Calculated properties

We ran DD-r2SCAN on a Pt dopant on a Zr site in monoclinic zirconium oxide (spin-polarized, total moment 1 μB at charge state +1 and 0 μB at charge state 0) (remark: the host also self-traps holes; such barriers missed their lab check, and real ones can be far lower) and found that its non-radiative hole-capture barrier by Marcus theory, starting from charge state 0 is 0.01 eV.

We ran ωB97M-V/C-PCM//B3LYP-D4 on HF attack on a Si(OH)$_{3}$-OSi(OH)$_{3}$ cluster representing SiO$_{2}$ with Si–O bond rupture in aqueous medium (extra explicit waters: 6, etchant: 1 M, mechanism: associative) (remark: this method missed its lab check) and found that its free energy of the product complex with respect to the isolated reactants at 25 °C is -1.8 kJ mol⁻¹.

When an In atom (bonded to 5 O; to 6 O without the defect; 2.35 Å from the defect) at an O vacancy (charge +2; the missing O was bonded to 2 In, 1 Ga and 1 Zn; nearest metals In at 2.3 Å, In at 2.5 Å, Ga at 2.5 Å, Zn at 2.5 Å and In at 3.3 Å) in amorphous indium gallium zinc oxide with an atomic ratio of In:Ga:Zn = 1:2:1 is calculated with r2SCAN meta-GGA (remark: such values missed their lab check, which had only other elements; a learned potential made the glass), the ¹¹⁵In NMR quadrupolar coupling parameter C_Q is 306 MHz and the EFG asymmetry parameter η is 0.35.

When the reaction Si-O + NH3 → Si-NH2 + H-O of one molecule with one Si-O bond in amorphous CaMgSi2O6 (at one 1.68 Å bond picked as typical, with the attacked Si bonded to 4 O, and the leaving O to 2 Si and 1 Mg at angles of 96° and 126° to the bond) is calculated with r2SCAN+rVV10 (remark: a learned potential made the glass; other bonds change too; rough, as the saddle's unstable mode wasn't resolved; includes a lasting rearrangement of the glass), the ZPE correction to the barrier measured from the separated reactants (free gas and empty glass) is 0.03 eV.

We ran r2SCAN+rVV10 on polar orthorhombic (Pca21) HfO2 with Y on 12.5% of the cation sites and compensating vacancies on 3.12% of the O sites ((001) film at 0% biaxial strain, one quasi-random Hf28Y4O62 cell) and found that its d$_{polar}$, anion average, referenced to fluorite sites is 0.242 Å.

We ran r2SCAN+rVV10 on cubic rocksalt (B1) GaN with magnesium and tungsten substituting 37.5% and 12.5% of the cations, respectively (zero stress, one Ga$_{24}$Mg$_{18}$W$_{6}$N$_{48}$ special quasirandom structure (SQS)) and found that its CN_eff(N) is 5.4 and its mean N bond length is 2.111 Å.

When interstitial H next to a N dopant on an O site in monoclinic gallia (O site with 3 Ga ligands, mean bond length 1.87 Å, net spin moment 1 μB when the charge is +1 and 0 μB when it is 0, metastable geometry at charge 0) is calculated with HISS (remark: one charge is never the lowest (negative U); such values missed their lab check), the reorganisation energy λ for q = +1, starting at the q = 0 equilibrium geometry is 1.18 eV, the dimensionless Huang–Rhys coupling constant S for the defect relaxing in charge state +1 from its charge 0 geometry is 25, the effective phonon energy ħΩ in charge state +1, along the +1/0 configuration coordinate is 41 meV, the reorganisation energy λ for q = 0, starting at the q = +1 equilibrium geometry is 1.21 eV, the dimensionless Huang–Rhys coupling constant S for the defect relaxing in charge state 0 from its charge +1 geometry is 25 and the effective phonon energy ħΩ in charge state 0, along the +1/0 configuration coordinate is 44 meV.

We ran r2SCAN+rVV10 on a Se vacancy–H complex near the amorphous Al$_{2}$O$_{3}$/monolayer WSe$_{2}$ interface (at a depth of 1.6 Å in single-layer WSe$_{2}$ from interface 1) (remark: one site in one model; the passivant doesn't stay bonded at the defect; the defect moves or rebonds away from this site; its depth differs with its charge; this method missed its lab check) and found that its oxygen-hydrogen bond length, charge state +1 is 0.963 Å, its harmonic O-H stretch frequency at charge +1 is 3794 cm-1, its O-H stretching-mode wavenumber including anharmonicity, charge state +1 is 3621 cm-1, its harmonic O-D stretch wavenumber at charge state +1 is 2762 cm-1 and its anharmonic O–D stretching-mode wavenumber (q = +1) is 2669 cm-1.